Computed values

* V_O–S complex near the a-SiO2/a-InGaZnO4 interface, model 2, 1.2 Å into the a-InGaZnO4 from interface 1: r2SCAN (remark: one site in one model; a metastable level in HSE06; the glass itself may hold the carrier; its depth differs with its charge; the same calculation in HSE06 missed its lab check) E(+2/+1) − E_V, with E_V of amorphous InGaZnO4 1.13 eV
* amorphous In-Ga-Zn oxide (In:Ga:Zn = 5:1:6), hydroxyl's O at interstitial H (charge +1): LAK with a full core hole on r²SCAN geometries (remark: such values missed their lab check; a learned potential made the glass; some sites include a lasting rearrangement of the glass) shift of the intensity-weighted mean energy of the oxygen K-edge absorption from the same atom's defect-free value, averaged across 16 sites 0.94 eV, O K-edge XAS center-of-mass shift relative to the same atom with no defect (bottom of the range over 16 sites) 0.62 eV, O K-edge absorption centroid shift relative to the same atom without the defect, maximum over 16 sites 1.61 eV, O K-edge XAS centroid shift std. dev. (1σ, 16 sites) 0.27 eV, mean O K-edge XAS centroid shift for the 8 sites bonded to 2 In and 1 Zn, relative to the same atom in the defect-free structure 0.93 eV, mean O K-edge XAS centroid shift for the 5 sites bonded to 1 In and 2 Zn, relative to the same atom in the defect-free structure 0.96 eV
* a-InGaZnO (In:Ga:Zn = 3:1:2), In atom (bonded to 6 O; 3.86 Å from the defect) at an O vacancy holding one H (charge +1; as H on metal; the missing O was bonded to 3 In; nearest metals In at 2.0 Å, In at 2.0 Å, In at 2.2 Å, Ga at 3.5 Å and Zn at 3.7 Å): r2SCAN (remark: such values missed their lab check, which had only other elements; a learned potential made the glass; the sign means little, as η is near 1) ¹¹⁵In NMR quadrupolar coupling parameter C_Q -168 MHz, asymmetry parameter η of the electric field gradient tensor 1
* TS1 for In-O cleavage of InF2(H2O)-OIn(OH)2(H2O) (In2O3 cluster model) by aqueous F⁻, 3 further explicit waters, etchant at 1 mol/L, a path on which the metal first binds the new group; at this point: In-F forms: ωB97M-V/SMD//B3LYP-D4 Wiberg bond order (WBO) of the indium–oxygen bond to the leaving group 0.36, partial charge on the central In from IAO population analysis 1.62 e, leaving-oxygen IAO charge -0.91 e, Wiberg bond index of the forming In–F bond 0.09
* α-cristobalite SiO2(101) with 4.9 Q3 silanols (single Si-OH) per nm², reaction O-HfBr3* + H → O-HfBr2* + HBr (ligand's removal by a hydrogen atom; following O-H* + HfBr4 → O-HfBr3* + HBr; the grafted Hf is bonded to one O and one OH of the surface), cell cross-section 1.63 nm² parallel to the surface: r²SCAN+rVV10 (remark: not checked against measurements; a lower path may exist) surface reaction barrier from the adsorbed reactant, E_act 0.61 eV, E_TS relative to separated reactants 0.50 eV, reverse reaction barrier relative to the adsorbed product state 0.15 eV, overall activation energy, largest rise from any state to a later one, with desorption included 0.84 eV
* WC (P-6m2), free-standing 1.17 nm thick (11-20) film, 8 atomic layers: PBEsol + non-self-consistent spin-orbit coupling on rescaled r²SCAN geometries (remark: functionals differ widely on its moments) DOS at E_F 0.344 states/(eV atom)
* O vacancy with 2 Al in place of 2 Hf beside it near the interface of monoclinic HfO2(001) on amorphous SiO2, 0.7 Å from interface 1 in m-HfO2: HSE06 (remark: one site in one model) net magnetic moment (spin only) in charge state 0 0.00 μ_B
* freestanding (001)-oriented tetragonal Hf0.5Zr0.5O2 (P42/nmc) thin film with a thickness of 6 cation layers, Miller indices referred to a 3.6 × 3.6 × 5.2 Å cell, alternating Hf and Zr planes, 2 O each replaced by 2 F per surface per 26 Å² cell: r²SCAN+rVV10 (remark: not checked against measurements; the film left that phase as it relaxed, and what it became depends on the search) cation layer 1–2 spacing (surface layer = 1, avg. of both sides) 2.559 Å, cation layer 2–3 spacing (surface layer = 1, avg. of both sides) 2.536 Å, cation layer 3–4 spacing (surface layer = 1, avg. of both sides) 2.541 Å